Computed values

Task: estimate the LDA result for a neutral Nb interstitial in NbWTe4 (P-6m2) (24-atom cell, from the pure elements) (remark: doubtful: it includes the strain energy of another functional's geometry).
Answer: formation enthalpy 0.69 eV

Task: estimate the r2SCAN+rVV10 result for a neutral Va_{Se} center (next to 2 Mo and 1 W) in WMo3S5Se3 (Pm) (24 atoms per supercell, pure elements as reference) (remark: doubtful: it includes the strain energy of another functional's geometry).
Answer: formation enthalpy 2.83 eV

Q: What does PBE give for a neutral Te_{Bi} center in bismuth oxytelluride (I4/mmm) (25 atoms per supercell, pure elements as reference)?
A: The formation enthalpy is 1.79 eV.

Q: What does PBE give for a neutral O_{i} center in MgCaO2 (R-3m) (28 atoms per supercell, pure elements as reference) (remark: doubtful: it includes the strain energy of another functional's geometry)?
A: The formation enthalpy is 1.94 eV.

Q: What does MS2 give for a neutral Va_{F} center in lithium hexafluorophosphate (R-3) (32-atom supercell, +3% in-plane biaxial strain, (0001)-oriented in the ordered crystal's frame, pure-element reservoirs) (remark: doubtful: it includes the strain energy of another functional's geometry)?
A: The formation enthalpy is 4.94 eV.

Task: estimate the PBE result for a neutral Va_{Nb} center (site 3 of 4) in Hf3Nb5N8 (Pmm2) (32 atoms per supercell, pure elements as reference) (remark: doubtful: it includes the strain energy of another functional's geometry).
Answer: formation enthalpy 1.51 eV

Task: estimate the PET-OMat-S (machine-learned potential) result for a neutral Va_{Al} center (site 2 of 3) in Ga3Al3PSb5 (P3m1) (36 atoms per supercell, pure elements as reference).
Answer: formation enthalpy 1.93 eV

Q: What does PBEsol give for a neutral Tl_{Rb} center in RbTlTe (Pnma) (24 atoms per supercell, pure elements as reference)?
A: The formation enthalpy is 1.42 eV.

Task: estimate the MACE-MPA-0 (machine-learned potential) result for a neutral P_{As} center in Al6P3As2Sb (C2) (36 atoms per supercell, pure elements as reference).
Answer: formation enthalpy -0.32 eV

Q: What does rev-vdW-DF2 give for a neutral Ni vacancy in 1T-NiTe2 (P-3m1) (27-atom cell, Ni-rich)?
A: The formation enthalpy is 1.21 eV.

Q: What does MACE-MPA-0 (machine-learned potential) give for a neutral Hf-on-Ge antisite (site 1 of 2) in HfSnGe2O8 (C2) (24-atom cell, from the pure elements)?
A: The formation enthalpy is -5.26 eV.

Q: What does PBEsol give for a neutral Va_{Si} center (next to 1 C) in Si3CGe2 (Cm) (30 atoms per supercell, pure elements as reference)?
A: The formation enthalpy is 2.00 eV.

Q: What does r2SCAN give for a neutral Cu-on-P antisite in CaCuP (P63/mmc) (24-atom cell, from the pure elements)?
A: The formation enthalpy is 3.53 eV.

Q: What does PBEsol give for a neutral Va_{C} center in HfZrCO (R3m) (28 atoms per supercell, pure elements as reference)?
A: The formation enthalpy is 2.98 eV.

Q: What does r2SCAN give for a neutral Co_{Ir} center in IrCo3 (P-6m2) (36-atom host supercell, Co-rich regime) (remark: doubtful: it includes the strain energy of another functional's geometry)?
A: The formation enthalpy is -0.25 eV.

Q: What does MACE-MPA-0 (machine-learned potential) give for a neutral Ti vacancy in C54 TiSi2 (Fddd) (36-atom cell, Si-rich)?
A: The formation enthalpy is 1.84 eV.

Task: estimate the PET-OMAD-S (machine-learned potential) result for a neutral H_{i} center in In3AsSb2 (P-3m1) (24 atoms per supercell, pure elements as reference).
Answer: formation enthalpy 0.48 eV

Task: estimate the PBE result for a neutral Va_{Sb} center in gallium(III) antimonide (I-4m2) (32-atom host supercell, Ga-rich regime).
Answer: formation enthalpy 0.90 eV

Task: estimate the SevenNet-l3i5 (machine-learned potential) result for a neutral O vacancy (next to 1 Ga and 3 Zn) in InGaZnO4 (R3m) (28-atom cell, from the pure elements).
Answer: formation enthalpy 4.38 eV

Task: estimate the PBE result for a neutral Va_{Ge} center (site 8 of 8) in ordered Sn0.125Si0.375Ge0.5 (Cm) (48 atoms per supercell, pure elements as reference).
Answer: formation enthalpy 0.07 eV

Task: estimate the AM05 result for a neutral Mo_{W} center in ordered W0.5Mo0.5N (P6_3/mmc) (32-atom supercell, +0.75% in-plane biaxial strain, (0001)-oriented in the ordered crystal's frame, pure-element reservoirs) (remark: doubtful: it includes the strain energy of another functional's geometry).
Answer: formation enthalpy -0.57 eV

Task: estimate the WC result for a neutral Va_{In} center (next to 2 As, 1 P and 1 Sb) in In3PAsSb (Cm) (36 atoms per supercell, pure elements as reference) (remark: doubtful: it includes the strain energy of another functional's geometry).
Answer: formation enthalpy 2.67 eV

Q: What does PBE give for a neutral O_{i} center in CdZn2S3 (I-4m2) (30 atoms per supercell, pure elements as reference) (remark: doubtful: it includes the strain energy of another functional's geometry)?
A: The formation enthalpy is 0.42 eV.

Q: What does PET-OMAD-S (machine-learned potential) give for a neutral Va_{N} center (next to 1 Hf and 5 Ti) in HfTi2N3 (I4/mmm) (30 atoms per supercell, pure elements as reference)?
A: The formation enthalpy is 3.00 eV.

Q: What does PBEsol give for a neutral Se vacancy in a sheet of GaSe (36-atom cell, Se-rich) (remark: doubtful: it includes the strain energy of another functional's geometry)?
A: The formation enthalpy is 2.96 eV.

Q: What does r2SCAN+rVV10 give for a neutral Va_{Mo} center in WMoSTe3 (P3m1) (24 atoms per supercell, pure elements as reference)?
A: The formation enthalpy is 3.95 eV.

Task: estimate the r2SCAN+rVV10 result for a neutral Va_{Sb} center (site 1 of 2) in GST225 (Cm) (36 atoms per supercell, pure elements as reference) (remark: doubtful: it includes the strain energy of another functional's geometry).
Answer: formation enthalpy 1.27 eV

Q: What does r2SCAN give for a neutral Va_{Zn} center (next to 3 S and 1 Te) in Zn4SSeTe2 (P3m1) (32 atoms per supercell, pure elements as reference) (remark: doubtful)?
A: The formation enthalpy is 2.77 eV.

Q: What does SCAN give for a neutral Ti_{Pt} center (site 3 of 7) in TiPt7Si8 (Pm) (32 atoms per supercell, pure elements as reference) (remark: doubtful: it includes the strain energy of another functional's geometry)?
A: The formation enthalpy is 0.54 eV.

Task: estimate the LAK result for a neutral Va_{Se} center in ordered HgSe0.5S0.5 (P-4m2) (32 atoms per supercell, pure elements as reference) (remark: doubtful: it includes the strain energy of another functional's geometry).
Answer: formation enthalpy 0.21 eV

Task: estimate the PBEsol result for a neutral O vacancy (site 1 of 2) in GeSiO4 (C2221) (24-atom cell, from the pure elements).
Answer: formation enthalpy 3.97 eV

Q: What does r2SCAN give for a neutral Y-on-Ta antisite in M'-YTaO4 (P2/c) (24-atom cell, from the pure elements)?
A: The formation enthalpy is 4.19 eV.